DFT results

amorphous SiO$_2$ surface with 4.1 OH groups per nm², band of the antisymmetric C-H stretch of CH3 bonded to N (the lower in wavenumber of 2 such; 2 modes per cell) at the reacting site before the step O-H* + (O)2Hf(C5H5)(NMe2)* → (O)3Hf(C5H5)* + HNMe2 (earlier: HfCp(NMe2)3 binds at O-H and loses NMe2 as HNMe2, then the grafted group loses NMe2 as HNMe2 to another O-H), slab model with a cell area of 1.5 nm² by PBEsol (remark: one small patch, and a learned potential made the glass) → mean bond distance of the stretching bonds 1.110 Å